DFT results

Crystal; Space group; Case; Method; Remark; Result
CH₂NH* → CHNH* + H* on the Si-terminated tetragonal WSi₂(112) surface; -; -; optB88-vdW//rev-vdW-DF2; not checked against measurements; ΔE_rxn (species adsorbed separately) 0.25 eV
elementary step TiBr₄* + H* ⟶ TiBr₃* + HBr* on Al-terminated γ-phase TiAl(110); -; -; rev-vdW-DF2; "this method missed its lab check; only an estimate, as no saddle converged"; ΔE‡ from the separately adsorbed reactants 2.02 eV
Σ17 (530)[001] symmetric tilt grain boundary in C11b MoSi2; -; -; r2SCAN; not checked against measurements; "EGB 1.778 J m-2; ΔV/A 0.19 angstrom"
clean, 2×1-reconstructed (001) face of silicon; -; band of the scissor of NH2 bonded to Si (one mode per cell) at the reacting site after the step NH3(g) → NH2* + H* (at the two atoms of one dimer (bare Si and bare Si)), cell area 2.4 nm²; PBEsol; "not checked against measurements; the product may have lower forms; rough, from few k-points"; infrared intensity per cell, sum of the two in-plane polarizations 18 km/mol
gas-phase reaction GeH3(nPr) → GeH4 + propene; -; -; ωB97M-V in PySCF; not checked against measurements; ΔH‡ (298 K), one step 333.7 kJ mol⁻¹
hexagonal La2O3; P-3m1; Si on La's site next to a vacancy of O, in its lowest form at each charge; DD-r²SCAN; "the supercell may bias an open shell's anisotropy; not checked against measurements"; "P_min (q = +2, EF at VBM), lowest principal value of the elastic dipole tensor Pij (P > 0 for expansion) -12.2 eV; elastic dipole tensor, middle principal component, q = +2, EF at VBM, positive if the defect expands the lattice -7.8 eV; largest principal value of the elastic dipole tensor in charge state +2 with the Fermi level at the VBM (positive for lattice expansion) 5.3 eV"
amorphous InGaZnO4 of low density (5.24 g/cm³); -; "O atom (bonded to 1 In, 1 Ga and 2 Zn; to 1 In, 1 Ga and 1 Zn without the defect; 3.48 Å from the defect) at interstitial H (charge -1; as a hydroxyl; nearest metals Zn at 2.7 Å, In at 2.7 Å, Ga at 3.0 Å, Ga at 3.1 Å and In at 3.2 Å)"; LAK on r²SCAN geometries; "such values missed their lab check; a learned potential made the glass; metals trap two of the electrons, and in HSE06 such forms are almost never as stable as charge +1; includes a lasting rearrangement of the glass"; C_Q (e²qQ/h) of ¹⁷O 3.00 MHz
H₂PO₄⁻-assisted hydrolysis of the Si–O bond in SiF₃-OSiH₃ (SiO₂ cluster model) in aqueous solution; -; 3 extra explicit H2O, [etchant] = 1 M, associative alternative to the lowest pathway found; r²SCAN-D4/SMD//B3LYP-D4; this method missed its lab check; effective activation Gibbs energy at 25 °C (maximum rise above the lowest preceding minimum, reactants included) 49.5 kJ mol⁻¹
amorphous SiOCN containing 11 atomic percent hydrogen (modeled as Si₄₀O₄₀N₁₈C₁₀H₁₄); -; one Ar atom, at rest in the lowest-energy site of one cell, centered 2.91 Å from the nearest atom of the pristine glass, shortest contact Ar–H 2.90 Å; r²SCAN+rVV10; the glass is a bond-switching model; "maximum guest harmonic frequency in the frozen-host approximation 50 cm-1; 2nd highest harmonic frequency of the guest (host atoms fixed) 40 cm-1"
gas-phase ligand exchange Rh(Me-amd)(CO)2 + BH3 → RhH(CO)2 + BH2N(C(CH3)(NCH3))(CH3); -; Me-amd: N,N'-dimethylacetamidinate; transition-state theory with Eckart tunneling on PBE0-D3(BJ)//ωB97X-D3(BJ); "not checked against measurements; in ωB97M-V at 300 °C it's limited by collisions, so only an upper bound; overstated, as the saddle lies below the reactants; the pair may be trapped as a complex"; "log₁₀[k∞(100 °C)/(cm³ molec⁻¹ s⁻¹)] -9.2; log₁₀[k∞(200 °C)/(cm³ molec⁻¹ s⁻¹)] -9.2; log₁₀[k∞(300 °C)/(cm³ molec⁻¹ s⁻¹)] -9.1; log₁₀[k∞(400 °C)/(cm³ molec⁻¹ s⁻¹)] -9.1"
one Ni atom in Pt(111) (substitutional site, top surface layer); -; -; BEEF-vdW on rescaled rev-vdW-DF2 geometries; the same calculation in rev-vdW-DF2 missed its lab check on pure metals; formation energy of substitutional Ni with respect to elemental solid Pt and ferromagnetic bulk Ni 0.29 eV
diamond (carbon); -; N interstitial defect (Nᵢ), charge 0, spin 1/2, about C2v symmetry, nucleus: N with 3 C at 1.27 to 1.38 Å, part of the defect, 1.27 Å from the atom with the most spin; PBEsol on HSE06 geometries; -; "isotropic ¹⁴N hfcc -7.85 MHz; nitrogen-14 anisotropic hyperfine parameter (A∥ − a)/2 0.76 MHz; ¹⁴N quadrupole coupling constant e²qQ/h -6.80 MHz; site spin magnetisation (Voronoi-cell integration) 0.013 electrons"
hydroxylated α-cristobalite SiO₂(101) (single silanols, 4.9 OH/nm²); -; "O atom (in Cl3H2HfO2Y; bonded to 2 H and Y) of the adsorbed product of the step Y-O-H* + HfCl4 → Y-O-HfCl3* + HCl (earlier: YCp3 binds at O-H and loses Cp as CpH, then H2O replaces the grafted group's Cp with OH, releasing CpH (twice)), θ = 0.61 nm⁻²"; r²SCAN on r²SCAN+rVV10 geometries; "one OH had gained or lost an atom beforehand, which the equation doesn't show; the product may have lower forms"; "O Bader charge (ground state) -1.27 e; Bader charge on core-ionised O, counting the hole's positive charge -0.82 e; ΔN_Bader of the adsorbate (core-hole state minus ground state, overestimates charge transfer) 0.12"
ruthenium (101̄0) surface, bare before adsorption, with 8.7 × 10¹⁴ O atoms/cm² adsorbed; -; reaction O(g) → O(surface), 0.92 nm² surface cell; rev-vdW-DF2//r²SCAN+rVV10; "r2SCAN+rVV10 missed its lab check; r2SCAN+rVV10's magnetism here may be an artefact"; mean reaction energy between zero coverage and this coverage -5.84 eV
interstitial C at the interfaces of SiO₂ with both polar surfaces of 4H-SiC; -; 1.0 Å into the amorphous SiO2 from interface 1, the Si face, (0001), of 4H-SiC against SiO2, bonded to 1 H + 1 O + 1 Si at charge +2, bonded to 1 O + 3 Si at charge -2; HSE06; one site in one model; "total spin magnetic moment (q = -2) 0.00 μB; C–O bond length, the shortest bond of the C atom, in charge state -2 1.506 angstrom; intrinsic atomic orbital charge, C atom, q = -2 -0.74 e"
hydrogenated amorphous carbon (a-C:H) with 36% H (modelled as C96H54); -; reaction C=C + HF → C(F)-CH of one molecule with one C=C bond, at one 1.35 Å bond picked for a low transition state, with the attacked C bonded to 3 C, and the double bond's other C to 3 C at angles of 109° and 115° to the bond, in the product; r²SCAN+rVV10; the glass is a bond-switching model; "distance from the attacked C to the double bond's other C 1.54 Å; distance of the molecule's fluorine atom from the attacked carbon atom 1.50 angstrom; distance of the transferred hydrogen atom from the molecule's fluorine atom 2.09 angstrom; distance from the double bond's other C to the transferred H 1.10 Å"